Simulation summary

According to HSE06 on r2SCAN geometries, a Zn atom (bonded to 4 O; to 5 O without the defect; 2.33 Å from the defect) at an O vacancy holding two H (charge +2; as one H on metal and a hydroxyl; the missing O was bonded to 2 In and 2 Zn; nearest metals In at 1.9 Å, In at 2.1 Å, Zn at 2.4 Å, Zn at 3.1 Å and Ga at 3.6 Å) in amorphous InGaZnO₄ with a low mass density of 5.53 g cm⁻³ (remark: such values missed their lab check; a learned potential made the glass) has a QCC C_Q for Zn-67 of -22.0 MHz.